Simulation summary

Calculations on a (11-20) slab of rhombohedral scandium aluminate (R3c) (against: SiC) with band alignment (HSE06, as a correction to r2SCAN) yield a HSE06 conduction band offset relative to cubic SiC of 2.96 eV, a HSE06 hole injection barrier from cubic SiC of 1.46 eV and a HSE06 limiting barrier height for carriers from cubic SiC at the most stable facet of 1.46 eV.